Computed values

PET-OMat-S (machine-learned potential) run on PdAuCu2In8 in I4/mmm finished: lowest optical phonon at the zone centre (negative if imaginary) = 58.46 cm⁻¹
rev-vdW-DF2 run on ordered InSe0.5S0.5 in P21/m, #11 finished: lowest optical phonon at the zone centre (negative if imaginary) = 38.68 cm⁻¹
DFT-PBEsol run on Al2B2P3N in P3m1, #156 finished: lowest optical phonon at the zone centre (negative if imaginary) = 89.90 cm⁻¹
DFT-HSE06 run on BaAg2Sn3 in P6/mmm, #191 finished: lowest optical phonon at the zone centre (negative if imaginary) = 46.44 cm⁻¹
MACE-MPA-0 (machine-learned potential) run on WAu8 in I4/mmm (remark: doubtful: it relaxed to a cell whose proportions differ from the given one's by over 8%) finished: lowest optical phonon at the zone centre (negative if imaginary) = 51.12 cm⁻¹
rev-vdW-DF2 run on RbLiSe in P4/nmm, -1.2% uniaxial strain along [100] finished: lowest optical phonon at the zone centre (negative if imaginary) = 65.22 cm⁻¹
DFT (LDA) run on PdNiCuSb in Pmmm finished: lowest optical phonon at the zone centre (negative if imaginary) = 58.73 cm⁻¹
DFT-PBEsol run on CaOsFeP2 in I-4m2, #119 finished: lowest optical phonon at the zone centre (negative if imaginary) = 169.3 cm⁻¹
SevenNet-l3i5 (machine-learned potential) run on MgNdNi2P2 in P-3m1, #164 finished: lowest optical phonon at the zone centre (negative if imaginary) = 102.1 cm⁻¹
SevenNet-0 (machine-learned potential) run on MnCo2Pt5 in Cmmm, #65 finished: lowest optical phonon at the zone centre (negative if imaginary) = 37.51 cm⁻¹
PET-OMat-S+D3(BJ) (machine-learned potential) run on Zn6S5Te in C2 finished: lowest optical phonon at the zone centre (negative if imaginary) = 67.76 cm⁻¹
DFT-HSE06 run on MgFeRh4Al2 in P4/mmm, #123 finished: lowest optical phonon at the zone centre (negative if imaginary) = 149.8 cm⁻¹